- TaB2 in P6/mmm, Ga_{Ta} center: r²SCAN net Bader charge of gallium 1.10 e, Ga site moment, m(Ga) 0 μB, Ω_rel 0.8 Å^3, minimum Ga-B distance 2.42 Å, minimum Ga-Ta distance 3.09 Å
- wurtzite AlN in P63mc, Ga on Al's site next to Y on Al's site, charge 0, atom: Ga with 4 N at 1.93 to 1.95 Å, part of the defect: r²SCAN ground-state q_Bader(Ga) 1.59 e
- GaP, V_{Ga}–Cd_{Ga} center, in the q = -2 charge state: r²SCAN q_Bader(Ga) averaged over 2 atoms 4.2 Å from the defect center 0.77 e, Bader charge on a single P atom at 4.2 Å from the defect centre -0.80 e, q_Bader(Ga) averaged over 2 atoms 4.9 Å from the defect center 0.77 e, Bader charge on a single Ga atom at 5.3 Å from the defect centre 0.79 e
- an extra Ga atom in amorphous LaAlO3, charge +1, mean over cells' lowest sites: r²SCAN (remark: a learned potential made the glass) QB(Ga) 0.75 e, total magnetization 0.0 μB
- substitutional Ga on the W site in amorphous Ru46W28N26, unweighted average over sites: r²SCAN (remark: a learned potential made the glass) QB(Ga) 0.78 e, volume assigned to gallium by Bader partitioning of the charge density 11.7 Å^3, m_Ga 0 μB, nearest-neighbor distance of Ga 2.05 Å
- Ga2O3 in R-3c, corundum-type structure: r²SCAN QTAIM atomic charge of Ga surrounded by 6 O 1.98 e, QTAIM atomic charge of O surrounded by 4 Ga -1.32 e
- Si0.5Ge0.5(100)-(2×1), with one H on each dimer atom, Ga atom (in Cl3Ga; bonded to 3 Cl, and to Ge of the surface) of reacted GaCl3 (inserted into a surface Ge-Si bond), coverage 0.82 per nm²: r2SCAN on r2SCAN+rVV10 geometries (remark: one random arrangement of the alloy; other products may be lower) Bader atomic charge q(Ga) in the electronic ground state 1.17 e, Bader charge of Ga with the core hole (hole charge included) 1.28 e, core-hole-induced increase in the adsorbate's Bader electron count (overestimates CT) 0.55
- wurtzite GaN in P63mc, As on N's site next to Ca on Ga's site, charge +3: r²SCAN q_Bader(Ga) for one atom at 3.5 Å from the defect center (3rd highest in value of 3 site types there) 1.42 e, Ga Bader charge QB (single atom, 3.5 Å from defect centre, 2nd highest value among 3 types there) 1.50 e, Bader charge of one Ga atom 3.5 Å from the defect center (highest of 3 distinct values at that distance) 1.56 e, Bader charge on a single N atom at 3.5 Å from the defect centre -1.61 e, q_Bader(N) averaged over 2 atoms 3.6 Å from the defect center -1.62 e, q_Bader(Ga) averaged over 2 atoms 3.6 Å from the defect center 1.49 e
- amorphous InGaZnO4 with 6.9 OH per nm², surface Ga atom (bonded to 3 O, and to N of the adsorbate; 1.0 Å below the adsorbate-free surface's top heavy atom) beside the adsorbed product of the step O-Ta(NMe2)4* + H2O → O-Ta(NMe2)3(OH)* + HNMe2 (earlier: Ta(NMe2)5 binds at O-H and loses NMe2 as HNMe2), coverage 0.86 per nm²: r2SCAN on r2SCAN+rVV10 geometries (remark: one small patch, and a learned potential made the glass; the surface is metastable, as it has a lower form; the product may have lower forms) Bader atomic charge q(Ga) in the electronic ground state 1.84 e, Bader charge of Ga with the core hole (hole charge included) 2.20 e
- interstitial Ga in amorphous Ru70Ta30, relaxed from the largest voids, site-averaged: r²SCAN (remark: a learned potential made the glass) Bader charge of Ga at the transition state of the easiest hop 0.06 e, volume of the Bader basin of Ga at the easiest hop's saddle 12.6 Å^3, magnetic moment of Ga at the saddle point of the jump with the lowest migration barrier 0 μB, minimum Ga–neighbour separation at the saddle point of the most facile hop 2.40 Å
- IrSi in Pnma, gallium diffusing interstitially, lattice parameters b < a < c: r²SCAN net Bader charge of the Ga atom in the transition state 0.51 e, local magnetic moment on Ga in the transition state 0 μB, relaxation volume ΔV_rel at the transition state 17.7 Å^3, minimum Ga-Si distance at the transition state 2.32 Å, minimum Ga-Ir distance at the transition state 2.47 Å
- bare GaAs(110), surface Ga atom (bonded to 3 As, and to C of the adsorbate; 0.1 Å below the adsorbate-free surface's top heavy atom) beside the adsorbed product of the step AlMe3 → AlMe2* + Me*, coverage 0.74 per nm²: r2SCAN on r2SCAN+rVV10 geometries (remark: the product may have lower forms) Bader atomic charge q(Ga) in the electronic ground state 0.90 e, Bader charge of Ga with the core hole (hole charge included) 0.89 e
- Ta4N3 in I4/mmm, Ga_{N} center, vacancy-ordered rock-salt structure, lowest-energy inequivalent site: r²SCAN net Bader charge of gallium -1.27 e, Ga site moment, m(Ga) 0 μB, Ω_rel 13.4 Å^3, minimum Ga-Ta distance 2.40 Å, minimum Ga-N distance 3.11 Å
- TiAlN2 in I41/amd, Ga migration by the vacancy mechanism, an ordered alloy, on N's site, paired with a vacancy of N: r²SCAN Bader charge of Ga in the lowest-energy configuration -2.07 e, Ga magnetic moment in the lowest-energy configuration 0 μB, ground-state relaxation volume 15.1 Å^3, closest Ga-Al contact in the lowest-energy structure 2.19 Å, closest Ga-Ti contact in the lowest-energy structure 2.29 Å
- TiB2 in P6/mmm, Ga on B's site: r²SCAN net Bader charge of gallium -0.50 e, Ga site moment, m(Ga) 0 μB, Ω_rel 11.3 Å^3, minimum Ga-B distance 1.93 Å, minimum Ga-Ti distance 2.46 Å
- rutile GeO2, H_{i}–Ga_{Ge} center, charge 0, atom: Ga with 6 O at 1.88 to 2.06 Å, part of the defect: r²SCAN ground-state q_Bader(Ga) 2.04 e